DFT results

We ran PBEsol on BaZrAsPO8 [Cm] (remark: doubtful) and found that its electron effective mass is 1.60 m_e.
We ran PBEsol on Cs5F4I [C2/m] and found that its electron effective mass is 0.44 m_e.
When Bi3SbSeTe5 [Cm] is calculated with r2SCAN+D3(BJ), the electron effective mass is 0.12 m_e.
When Pt3Rb2Te4 [Fmmm] is calculated with mTASK, the electron effective mass is 0.72 m_e.
We ran EV93 on In3Al2P4Sb [R3m] and found that its electron effective mass is 0.14 m_e.
We ran PBEsol on Ti2Pt2InSb [I-42d] (remark: doubtful) and found that its electron effective mass is 0.69 m_e.
When Cs2RbIrH6 [Fm-3m] is calculated with r2SCAN, the electron effective mass is 0.74 m_e.
We ran r2SCAN on ordered In0.6Ga0.4P0.4Sb0.6 [C2] and found that its electron effective mass is 0.04 m_e.
We ran HISS on YLiSTe [P3m1] and found that its electron effective mass is 0.72 m_e.
When Ra4BiP3H4 [R3m] is calculated with HSE06, the electron effective mass is 0.48 m_e.
When CaLiP [P-6m2] is calculated with PBEsol, the electron effective mass is 0.64 m_e.
We ran LDA on Y2S2Te [P-3m1] and found that its electron effective mass is 0.59 m_e.
When Pt2Ti2GeC [R3m] is calculated with rSCAN, the electron effective mass is 0.43 m_e.
We ran PBEsol on Y4N2Br3Cl3 [Cm] and found that its electron effective mass is 1.37 m_e.
When InAl4Sb4As [Cm] is calculated with r2SCAN, the electron effective mass is 0.25 m_e.
We ran r2SCAN+rVV10+SOC on PbSnTl2S3 [Cm] (remark: doubtful: the gap is so narrow that the bands may be inverted) and found that its electron effective mass is 0.21 m_e.
When ordered Mg0.5Zn0.5SiP2 [Cm] is calculated with LDA, the electron effective mass is 0.37 m_e.
When Y2ScCu3O6 [C2/m] is calculated with r2SCAN (remark: doubtful), the electron effective mass is 0.68 m_e.
When AcK2SbTe4 [P2/m] is calculated with BLYP, the electron effective mass is 0.24 m_e.
We ran TASK on Al2GeS [I-42d] and found that its electron effective mass is 0.31 m_e.
When AuCs5S2Se [P4/mmm] is calculated with PBEsol, the electron effective mass is 0.43 m_e.
We ran PBEsol on ordered GaP0.2Sb0.8 [I-4] and found that its electron effective mass is 0.02 m_e.
When LiNbRhTl [F-43m] is calculated with PBEsol, the electron effective mass is 0.34 m_e.
When Mn2GeS4 [I-42m] is calculated with LDA, the electron effective mass is 0.98 m_e.
We ran GFN1-xTB (tight binding) on Ti3TeO5 [P31m] (remark: doubtful: it relaxed to a cell whose proportions differ from the given one's by over 8%) and found that its electron effective mass is 3.11 m_e.
We ran PBEsol on HgSrF4 [P4/mmm] and found that its electron effective mass is 0.49 m_e.
When ordered Sn0.5Si0.5O2 [P2/c] is calculated with r2SCAN+rVV10, the electron effective mass is 0.31 m_e.
When V2Mg2O7 [C2/m] is calculated with r2SCAN+D3(BJ) (remark: doubtful), the electron effective mass is 2.33 m_e.
When NaSbOCl4 [C2/m] is calculated with LDA, the electron effective mass is 0.38 m_e.
When Sr2HgO3 [R-3m] is calculated with PBEsol (remark: doubtful: two programs disagree under PBEsol), the electron effective mass is 0.61 m_e.
We ran PBEsol on Sr2BiNbO6 [C2/m] and found that its electron effective mass is 0.47 m_e.
We ran r2SCAN on Au2RbPS4 [I222] (remark: doubtful) and found that its electron effective mass is 0.60 m_e.